Within HSE06, a two-dimensional crystal of IrRuCl6 (uniaxially strained by +2% along a shortest lattice vector, transverse dimensions unchanged) is found to have a largest local magnetic moment (spin contribution) of 0.871 μ_B.
Within WC, W2MoO9 (P4/mmm, #123) is found to have a mean density of states in a window of roughly ±0.4 eV centred on EF of 0.274 states/eV per atom.
Within PBE, H4MnO2BrCl (Cm, #8) (under uniaxial strain of +1% in the [010] direction) (remark: doubtful) is found to have a conduction-band effective mass of 2.57 m_e.
BiNbO4 (Cmmm, #65) was studied in MACE-MPA-0 (machine-learned potential), where its bulk elastic modulus equals 158 GPa.
HfNbN2 (P-6m2, #187) (under uniaxial strain of -1% in the [11-20] direction) was studied in SevenNet-0 (machine-learned potential), where its E(ε) − E(0) equals 0.729 meV atom⁻¹ and its uniaxial stress (tension positive) equals -2.038 GPa.
FeCo2Pd (P2/m, #10) was studied in PBEsol, where its total magnetic moment per atom equals 1.6 μ_B/atom.
Within PBE, ScSb (Fm-3m, #225) (keeping the ScBi lattice) is found to have an average nearest-neighbor distance of 3.014 angstrom and a Sb-site bond length averaged over the 6 nearest neighbours of 3.014 angstrom.
CaCd2P2 (P-3m1, #164) (+2% equibiaxial strain in (0001), other strain components zero) was studied in GLLB-SC, where its conduction-band effective mass equals 0.22 m_e.